formula	symmetry	theory	remark	ΔE_mix vs. P4/mmm Ti3MoCu2 and P4/mmm Ti3MoNi2 [meV per atom]
tetragonal Cu3Mo2NiTi6	I4mm	r2SCAN+rVV10	doubtful: the cell and its end members may not have kept one structure	2.148